Relaxed structures from a DFT study of the gas-phase protolysis NbH3Cp2 + HI → NbH2Cp2I + H2

They can include metastable forms and fragments. Learned potentials proposed many of the starting structures.

A free molecule (10 C, 12 H, 1 I and 1 Nb atoms, singlet), relaxed in ωB97X-D3(BJ):
24
pbc="F F F"
Nb 0.16 -0.384 0.07
C -2.026 0.482 0.052
H -2.383 1.086 -0.779
C -1.378 0.968 1.227
H -1.152 2.009 1.45
C -1.114 -0.14 2.076
H -0.654 -0.106 3.06
C -1.586 -1.307 1.416
H -1.502 -2.324 1.79
C -2.164 -0.926 0.174
H -2.642 -1.595 -0.538
C 2.208 -0.194 -1.148
H 2.893 -1.037 -1.188
C 2.207 0.827 -0.159
H 2.921 0.925 0.656
C 1.124 1.699 -0.445
H 0.86 2.592 0.118
C 0.47 1.223 -1.621
H -0.382 1.688 -2.113
C 1.147 0.055 -2.061
H 0.916 -0.534 -2.945
H 1.14 -0.488 1.48
H -0.293 -1.55 -1.11
I 1.23 -2.969 0.539

The reactants' complex (10 C, 14 H, 1 I and 1 Nb atoms, singlet), relaxed in ωB97X-D3(BJ):
26
pbc="F F F"
Nb 0.271 -0.061 -0.35
C -0.016 -2.376 -0.807
H 0.794 -2.965 -1.234
C -0.283 -2.206 0.579
H 0.284 -2.643 1.399
C -1.411 -1.361 0.709
H -1.853 -1.031 1.648
C -1.87 -1.038 -0.605
H -2.736 -0.423 -0.846
C -1.018 -1.675 -1.541
H -1.119 -1.653 -2.624
C -0.864 2.017 -0.351
H -1.913 2.075 -0.637
C -0.366 1.808 0.971
H -0.961 1.668 1.873
C 1.048 1.83 0.912
H 1.724 1.72 1.758
C 1.43 2.013 -0.446
H 2.449 2.067 -0.821
C 0.243 2.157 -1.224
H 0.2 2.358 -2.293
H 1.828 -0.522 -0.976
H 1.504 -0.563 0.792
H 0.585 -0.025 -2.037
I 0.874 -0.6 3.891
H 1.175 -0.574 2.26
